When conduction electrons in cesium lithium vanadium oxide Cs2LiVO4 (Cmc21, orthorhombic) is calculated with HSE06 + SOC (remark: The electrons are so heavy that they may hop rather than move in bands, which the calculation assumes), the thermoelectric power (TEP) at 900 K with doping of 1e+18 per cubic centimetre is -815 μV/K, the thermoelectric power (TEP) at 900 K with doping of 1e+19 per cubic centimetre is -616 μV/K, the thermoelectric power (TEP) at 900 K with doping of 1e+20 per cubic centimetre is -418 μV/K and the thermoelectric power (TEP) at 900 K with doping of 1e+21 per cubic centimetre is -218 μV/K.
When holes in the valence band of B1 magnesium monosulfide is calculated with HSE06 + SOC, the thermoelectric power (TEP) at 900 K with doping of 1e+18 per cubic centimetre is 789 μV/K, the thermoelectric power (TEP) at 900 K with doping of 1e+19 per cubic centimetre is 591 μV/K, the thermoelectric power (TEP) at 900 K with doping of 1e+20 per cubic centimetre is 394 μV/K and the thermoelectric power (TEP) at 900 K with doping of 1e+21 per cubic centimetre is 205 μV/K.
When conduction electrons in Li3SbO4 (lithium orthoantimonate) (P2/c, monoclinic) is calculated with r2SCAN + SOC, the thermoelectric power (TEP) at 900 K with doping of 1e+18 per cubic centimetre is -571 μV/K, the thermoelectric power (TEP) at 900 K with doping of 1e+19 per cubic centimetre is -374 μV/K, the thermoelectric power (TEP) at 900 K with doping of 1e+20 per cubic centimetre is -187 μV/K and the thermoelectric power (TEP) at 900 K with doping of 1e+21 per cubic centimetre is -58 μV/K.
When holes in Cd2ZnSe2S (Cmc21) is calculated with HSE06 + SOC, the thermoelectric power (TEP) at 900 K with doping of 1e+18 per cubic centimetre is 669 μV/K, the thermoelectric power (TEP) at 900 K with doping of 1e+19 per cubic centimetre is 472 μV/K, the thermoelectric power (TEP) at 900 K with doping of 1e+20 per cubic centimetre is 281 μV/K and the thermoelectric power (TEP) at 900 K with doping of 1e+21 per cubic centimetre is 122 μV/K.
We ran HSE06 + SOC on holes in the valence band of CsSb2F7 (C2/c, monoclinic) and found that its thermoelectric power (TEP) at 900 K with doping of 1e+18 per cubic centimetre is 722 μV/K, its thermoelectric power (TEP) at 900 K with doping of 1e+19 per cubic centimetre is 524 μV/K, its thermoelectric power (TEP) at 900 K with doping of 1e+20 per cubic centimetre is 326 μV/K and its thermoelectric power (TEP) at 900 K with doping of 1e+21 per cubic centimetre is 130 μV/K.
We ran HSE06 + SOC on electrons in Ca3PN (Pm-3m) and found that its thermoelectric power (TEP) at 900 K with doping of 1e+18 per cubic centimetre is -586 μV/K, its thermoelectric power (TEP) at 900 K with doping of 1e+19 per cubic centimetre is -389 μV/K, its thermoelectric power (TEP) at 900 K with doping of 1e+20 per cubic centimetre is -202 μV/K and its thermoelectric power (TEP) at 900 K with doping of 1e+21 per cubic centimetre is -70 μV/K.
We ran HSE06 + SOC on holes in the valence band of Bi2Ge3Se6 (R3m, rhombohedral) and found that its thermoelectric power (TEP) at 900 K with doping of 1e+18 per cubic centimetre is -10 μV/K, its thermoelectric power (TEP) at 900 K with doping of 1e+19 per cubic centimetre is -10 μV/K, its thermoelectric power (TEP) at 900 K with doping of 1e+20 per cubic centimetre is -8 μV/K and its thermoelectric power (TEP) at 900 K with doping of 1e+21 per cubic centimetre is 10 μV/K.
We ran HSE06 + SOC on holes in the valence band of barium titanium oxide Ba3Ti2O7 (Fmm2, orthorhombic) and found that its thermoelectric power (TEP) at 900 K with doping of 1e+18 per cubic centimetre is 874 μV/K, its thermoelectric power (TEP) at 900 K with doping of 1e+19 per cubic centimetre is 675 μV/K, its thermoelectric power (TEP) at 900 K with doping of 1e+20 per cubic centimetre is 477 μV/K and its thermoelectric power (TEP) at 900 K with doping of 1e+21 per cubic centimetre is 278 μV/K.
We ran HSE06 + SOC on electrons in Ca3Mg2Cu2As4 (P-3m1) and found that its thermoelectric power (TEP) at 900 K with doping of 1e+18 per cubic centimetre is -456 μV/K, its thermoelectric power (TEP) at 900 K with doping of 1e+19 per cubic centimetre is -474 μV/K, its thermoelectric power (TEP) at 900 K with doping of 1e+20 per cubic centimetre is -284 μV/K and its thermoelectric power (TEP) at 900 K with doping of 1e+21 per cubic centimetre is -130 μV/K.
When electrons in Ni2W(CN)8 (I4/mcm) is calculated with r2SCAN + SOC (remark: The undoped crystal's own electrons and holes change the coefficient by 10 μV/K or more up to 10¹⁸ per cm³ at 900 K, and the second set's often at heavier doping and lower temperature too. Those values hang on the gap, and on giving electrons and holes the same relaxation time. r2SCAN usually makes a gap too narrow), the thermoelectric power (TEP) at 900 K with doping of 1e+18 per cubic centimetre is -454 μV/K, the thermoelectric power (TEP) at 900 K with doping of 1e+19 per cubic centimetre is -529 μV/K, the thermoelectric power (TEP) at 900 K with doping of 1e+20 per cubic centimetre is -335 μV/K and the thermoelectric power (TEP) at 900 K with doping of 1e+21 per cubic centimetre is -140 μV/K.
We ran r2SCAN + SOC on holes in the valence band of In5S5Br (Pmn21, orthorhombic) and found that its thermoelectric power (TEP) at 900 K with doping of 1e+18 per cubic centimetre is 628 μV/K, its thermoelectric power (TEP) at 900 K with doping of 1e+19 per cubic centimetre is 432 μV/K, its thermoelectric power (TEP) at 900 K with doping of 1e+20 per cubic centimetre is 235 μV/K and its thermoelectric power (TEP) at 900 K with doping of 1e+21 per cubic centimetre is 62 μV/K.
When holes in the valence band of paralstonite Ba0.5Ca0.5CO3 is calculated with r2SCAN + SOC, the thermoelectric power (TEP) at 900 K with doping of 1e+18 per cubic centimetre is 780 μV/K, the thermoelectric power (TEP) at 900 K with doping of 1e+19 per cubic centimetre is 582 μV/K, the thermoelectric power (TEP) at 900 K with doping of 1e+20 per cubic centimetre is 383 μV/K and the thermoelectric power (TEP) at 900 K with doping of 1e+21 per cubic centimetre is 182 μV/K.
When holes in the valence band of barium chromium nitride Ba3CrN3 (P63/m, hexagonal) is calculated with r2SCAN + SOC (remark: The undoped crystal's own electrons and holes change the coefficient by 10 μV/K or more up to 10²⁰ per cm³ at 300 K, up to 10²¹ at 600 K and up to 10²¹ at 900 K, and the second set's often at heavier doping and lower temperature too. Those values, of which some even have their sign reversed, hang on the overlap, and on giving electrons and holes the same relaxation time. r2SCAN can close a real gap. HSE06 gives these bands no gap), the thermoelectric power (TEP) at 900 K with doping of 1e+18 per cubic centimetre is -29 μV/K, the thermoelectric power (TEP) at 900 K with doping of 1e+19 per cubic centimetre is -29 μV/K, the thermoelectric power (TEP) at 900 K with doping of 1e+20 per cubic centimetre is -30 μV/K and the thermoelectric power (TEP) at 900 K with doping of 1e+21 per cubic centimetre is -39 μV/K.
We ran HSE06 + SOC on electrons in Bi3O5 (P-1) and found that its thermoelectric power (TEP) at 900 K with doping of 1e+18 per cubic centimetre is -747 μV/K, its thermoelectric power (TEP) at 900 K with doping of 1e+19 per cubic centimetre is -548 μV/K, its thermoelectric power (TEP) at 900 K with doping of 1e+20 per cubic centimetre is -350 μV/K and its thermoelectric power (TEP) at 900 K with doping of 1e+21 per cubic centimetre is -152 μV/K.
We ran r2SCAN + SOC on holes in the valence band of SbSiTe3 (R-3, rhombohedral) (remark: The undoped crystal's own electrons and holes change the coefficient by 10 μV/K or more up to 10¹⁸ per cm³ at 600 K and up to 10¹⁹ at 900 K, and the second set's often at heavier doping and lower temperature too. Those values hang on the gap, and on giving electrons and holes the same relaxation time. r2SCAN usually makes a gap too narrow. HSE06 gives these bands a gap of 0.66 eV) and found that its thermoelectric power (TEP) at 900 K with doping of 1e+18 per cubic centimetre is 36 μV/K, its thermoelectric power (TEP) at 900 K with doping of 1e+19 per cubic centimetre is 372 μV/K, its thermoelectric power (TEP) at 900 K with doping of 1e+20 per cubic centimetre is 240 μV/K and its thermoelectric power (TEP) at 900 K with doping of 1e+21 per cubic centimetre is 84 μV/K.
We ran HSE06 + SOC on holes in the valence band of USb2O6 (C2/m, monoclinic) and found that its thermoelectric power (TEP) at 900 K with doping of 1e+18 per cubic centimetre is 632 μV/K, its thermoelectric power (TEP) at 900 K with doping of 1e+19 per cubic centimetre is 434 μV/K, its thermoelectric power (TEP) at 900 K with doping of 1e+20 per cubic centimetre is 242 μV/K and its thermoelectric power (TEP) at 900 K with doping of 1e+21 per cubic centimetre is 90 μV/K.